Simulation summary

crystal, system, method, remark, result
Ni(100) with adsorbed O3 and no other surface species or termination layer, "undissociated, 1.04 molecules/nm²", rev-vdW-DF2, "the same calculation in r2SCAN+rVV10 missed its lab check; at best metastable, as a reacted form is lower in r2SCAN+rVV10", binding energy to the surface (negative if bound) -3.84 eV
AlH3(N(CH3)3) on Mo(110) with 14.3 Al nm⁻² preadsorbed, 1.12 nm² surface supercell, r2SCAN+rVV10//rev-vdW-DF2, the same calculation in rev-vdW-DF2 missed its lab check on clean surfaces, ΔE_ads (negative for stable adsorption) -2.14 eV
"BCl3/TiC(100), clean surface", "undissociated, 0.82 molecules/nm²", vdW-DF2, the same calculation in r2SCAN+rVV10 missed its lab check, binding energy to the surface (negative if bound) -1.26 eV
Al(Me-amd)Cl2 adsorbed on Al/Cu-terminated θ-CuAl2(101), "Me-amd: N,N'-dimethylacetamidinate", optB88-vdW//rev-vdW-DF2, "the same calculation in rev-vdW-DF2 missed its lab check; some starts fell apart, so it may be short-lived", "ΔE_ads (negative for stable adsorption) -1.61 eV; formation energy (reference states: Al(s), CH4(g), NH3(g), HCl(g), H2(g)) -1.02 eV"
TiCl4 adsorbed on Si-terminated C54-TiSi2(111) precovered with 8.8 CH3 per nm², 1.36 nm² cell, RPBE//rev-vdW-DF2, the same calculation in rev-vdW-DF2 missed its lab check on clean surfaces; the surface itself rearranges; an adsorbed state may be short-lived; may include a further rebuilding of the surface, ΔE_ads (negative for stable adsorption) 0.06 eV
"Si2Cl6/iPr-amd-covered CoSi2(111) (Si-terminated, 1.3 iPr-amd/nm²)", "1.49 nm² cell, iPr-amd: N,N'-diisopropylacetamidinate", optB88-vdW//rev-vdW-DF2, the same calculation in rev-vdW-DF2 missed its lab check on clean surfaces, ΔE_ads (negative for stable adsorption) -0.75 eV
acetylacetone (enol) adsorbed on β-Si3N4(0001) with 6.0 Cl and 6.0 NH per nm², "undissociated, 0.67 molecules/nm²", RPBE-D3//r2SCAN+rVV10, not checked against measurements, binding energy to the surface (negative if bound) -0.37 eV
Rh(hfac)(CO)2 adsorbed on Rh(211) precovered with 10.1 H per nm², "1.78 nm² cell, hfac: hexafluoroacetylacetonate", RPBE//rev-vdW-DF2, the same calculation in rev-vdW-DF2 missed its lab check on clean surfaces, ΔE_ads (negative for stable adsorption) 0.22 eV
Me3Ga on the clean (100) face of ZrN, "undissociated, 0.73 molecules/nm²", vdW-DF2, the same calculation in r2SCAN+rVV10 missed its lab check, binding energy to the surface (negative if bound) -1.06 eV
SiH4 adsorbed on Si-terminated PtSi(011) (axes b < a < c) precovered with 10.1 F per nm², 1.58 nm² cell, optB88-vdW//rev-vdW-DF2, the same calculation in rev-vdW-DF2 missed its lab check on clean surfaces; the surface itself rearranges; the layer rearranges into a lower form than its reference; an adsorbed state may be short-lived; it may split as it lands; the layer has a lower arrangement that the search missed; may include a further rebuilding of the surface, ΔE_ads (negative for stable adsorption) -0.21 eV; change in E_ads with respect to the pristine surface (positive = less strongly bound) 0.07 eV
octafluorocyclobutane adsorbed on bare Ta(110), "undissociated, 0.81 molecules/nm²", vdW-DF2, the same calculation in r2SCAN+rVV10 missed its lab check, binding energy to the surface (negative if bound) -0.30 eV
ZrCl4/α-quartz SiO2(0001) (9.7 F nm⁻²), "undissociated, 0.70 molecules/nm²", RPBE-D3//r2SCAN+rVV10, not checked against measurements, binding energy to the surface (negative if bound) -0.30 eV
Ti(CH3)2Cp2 adsorbed on N/Ti-terminated TiN(100), -, optB88-vdW//rev-vdW-DF2, the same calculation in rev-vdW-DF2 missed its lab check, ΔE_ads (negative for stable adsorption) -1.05 eV; formation energy w.r.t. Ti(s) + CH4(g) + H2(g) 10.22 eV
SiH3CH3 adsorbed on Ni/Si-terminated NiSi(111) precovered with 1.9 (EtCp) per nm², 1.54 nm² surface supercell, r2SCAN+rVV10//rev-vdW-DF2, the same calculation in rev-vdW-DF2 missed its lab check on clean surfaces, ΔE_ads (negative for stable adsorption) -0.42 eV
CH3 on Si-terminated NbSi2(10-12) with 3.9 Cl atoms per nm² preadsorbed, 1.53 nm² surface supercell, optB88-vdW//rev-vdW-DF2, the same calculation in rev-vdW-DF2 missed its lab check on clean surfaces, ΔE_ads (negative for stable adsorption) -2.53 eV; change in E_ads with respect to the pristine surface (positive = less strongly bound) -0.04 eV
O2 adsorbed on Ir(111) precovered with 1.9 (Cp) per nm², 1.61 nm² cell, optB88-vdW//rev-vdW-DF2, the same calculation in rev-vdW-DF2 missed its lab check on clean surfaces; an adsorbed state may be short-lived; the layer has a lower arrangement that the search missed, ΔE_ads (negative for stable adsorption) -1.74 eV
"Ru(EtCp)2 adsorbed on hydroxylated β-Ga2O3(010), with 5.8 terminal OH and 5.8 bridging OH per nm²", "undissociated, 0.73 molecules/nm²", RPBE-D3//r2SCAN+rVV10, not checked against measurements, binding energy to the surface (negative if bound) -0.95 eV
F adatom on Ru(0001) precovered with 11.8 F atoms per nm², 1.02 nm² surface supercell, rev-vdW-DF2, this method missed its lab check on clean surfaces, ΔE_ads (negative for stable adsorption) -3.36 eV; change in E_ads with respect to the pristine surface (positive = less strongly bound) 0.92 eV
"SiMe3(NMe2) adsorbed on Si(100)-(2×1), with one Br on each dimer atom", "undissociated, 0.85 molecules/nm²", ωB97M-V//r2SCAN+rVV10, not checked against measurements, binding energy to the surface (negative if bound) -0.58 eV
SiH2Cl2 adsorbed on bare GaP(110), "coverage 0.80 per nm², intact", HSE06-D3//r2SCAN+rVV10, "the same calculation in r2SCAN+rVV10 missed its lab check; at best metastable, as a reacted form is lower in r2SCAN+rVV10", binding energy to the surface (negative if bound) -0.71 eV
atomic F adsorbed on Si-terminated MnP-type RhSi(011) (axes b < a < c) precovered with 15.2 Si per nm², 1.58 nm² surface supercell, rev-vdW-DF2, this method missed its lab check on clean surfaces, ΔE_ads (negative for stable adsorption) -5.48 eV; change in E_ads with respect to the pristine surface (positive = less strongly bound) 0.01 eV
atomic N on AlN(0001) with OH on 75% and H2O on 25% of the top Al atoms, areal density of adsorbates: 1.00 nm⁻², RPBE-D3//r2SCAN+rVV10, "not checked against measurements; the slab has an unscreened polarization field; the surface is metastable, as it has a lower form; at best metastable, as a reacted form is lower in r2SCAN+rVV10", binding energy to the surface (negative if bound) -0.08 eV; adsorption energy using one-half the total energy of free N2 as the zero 4.98 eV
hydroxylated monoclinic HfO2(001) (7.6 bridging OH per nm²) with adsorbed B2H6, "undissociated, 0.95 molecules/nm²", RPBE-D3//r2SCAN+rVV10, "not checked against measurements; at best metastable, as a reacted form is lower in r2SCAN+rVV10", binding energy to the surface (negative if bound) -0.37 eV
GeH4 adsorption on GaN(0001) covered by NH2 on 0.75 and NH3 on 0.25 of the top Ga atoms, "undissociated, 0.95 molecules/nm²", HSE06-D3//r2SCAN+rVV10, not checked against measurements; the slab has an unscreened polarization field, binding energy to the surface (negative if bound) -0.26 eV
"MeOH adsorbed on Ge(111), with one Cl on each top Ge atom", "undissociated, 0.80 molecules/nm²", HSE06-D3//r2SCAN+rVV10, not checked against measurements, binding energy to the surface (negative if bound) -0.19 eV
CF4 on the clean bixbyite Y2O3(111) surface, "undissociated, 0.52 molecules/nm²", ωB97M-V//r2SCAN+rVV10, not checked against measurements, binding energy to the surface (negative if bound) -0.40 eV
AlI3 adsorbed on Al-terminated γ-TiAl(110) precovered with 3.7 CH3CH(CH3)O per nm², 1.37 nm² surface supercell, rev-vdW-DF2, "this method missed its lab check on clean surfaces; the surface itself rearranges; the layer rearranges into a higher form than its reference, and a lower one may exist; it may split as it lands; the search may have missed a lower arrangement of the layer", ΔE_ads (negative for stable adsorption) -0.79 eV
AlEt3 adsorbed on bare bixbyite In2O3(111), "coverage 0.56 per nm², intact", HSE06-D3//r2SCAN+rVV10, "not checked against measurements; counts from the monomer, though the vapour can be largely dimers; at best metastable, as a reacted form is lower in r2SCAN+rVV10", binding energy to the surface (negative if bound) -2.70 eV
Al(N(CH3)2)F2 on the Al-terminated NiAl(100) surface, -, rev-vdW-DF2, this method missed its lab check, "ΔE_ads (negative for stable adsorption) -3.08 eV; formation energy (reference states: Al(s), CH4(g), NH3(g), HF(g), H2(g)) -4.07 eV"
SiMe3(OMe) adsorbed on bare monoclinic ZrO2(-111), "undissociated, 0.75 molecules/nm²", RPBE-D3//r2SCAN+rVV10, "not checked against measurements; at best metastable, as a reacted form is lower in r2SCAN+rVV10", binding energy to the surface (negative if bound) -1.06 eV
Si2Cl6 on an isolated monolayer of WSe2, "undissociated, 0.66 molecules/nm²", r2SCAN+rVV10, not checked against measurements, binding energy to the surface (negative if bound) -0.47 eV
freestanding monolayer h-BN with adsorbed RuO4, "undissociated, 0.74 molecules/nm²", rev-vdW-DF2//r2SCAN+rVV10, not checked against measurements, binding energy to the surface (negative if bound) -0.29 eV